DFT results

With transition-state theory on HSE06-D3(BJ)//r²SCAN+rVV10, we obtain for the reaction Ga-O-H* + AlMe3 → Ga-O-AlMe2* + CH4 (next cycle's ligand exchange; following O-H* + GaMe3 → O-GaMe2* + CH4 and then O-GaMe2* + H2O → O-GaMe(OH)* + CH4 and then O-GaMe(OH)* + H2O → O-Ga(OH)2* + CH4; the grafted Ga is bonded to one O and one OH of the surface) on α-cristobalite SiO$_2$(101) surface with 4.9 single silanol groups/nm² (in-plane supercell area of 1.63 nm²) (remark: r2SCAN+rVV10 missed its lab check on barriers; the starting surface has a lower form) a log10 of the barrier-crossing rate in s⁻¹ per vacant site from the gas phase at 400 °C and 1 Torr of 4.3, a common logarithm of the rate coefficient in s⁻¹ for reaction from the adsorbed state at T = 100 °C of 3.6, a common logarithm of the rate coefficient in s⁻¹ for reaction from the adsorbed state at T = 200 °C of 5.6, a common logarithm of the rate coefficient in s⁻¹ for reaction from the adsorbed state at T = 300 °C of 6.9 and a common logarithm of the rate coefficient in s⁻¹ for reaction from the adsorbed state at T = 400 °C of 7.8.
With transition-state theory on r²SCAN+rVV10, we obtain for the etch step (*Ge)(*GeF)2GeF + MeOH(g) → (*Ge)(*GeF)2Ge(OCH3) + HF(g) (MeOH replacing F) on Ge(110) covered by 1 ML F (one per top Ge atom) (surface area of 1.36 nm² per cell) (remark: this method missed its lab check on barriers; the products lie above the transition state) a log10 r (r in s⁻¹ per free site) from the gas phase at 1 Torr, 250 °C of 1.8, a log10 r (r in s⁻¹ per free site) from the gas phase at 1 Torr, 600 °C of 1.6, a log10 of the unimolecular rate constant in s⁻¹ at 25 °C, adsorbed state to transition state of 2.2, a log10 of the unimolecular rate constant in s⁻¹ at 250 °C, adsorbed state to transition state of 6.5 and a log10 of the unimolecular rate constant in s⁻¹ at 600 °C, adsorbed state to transition state of 8.7.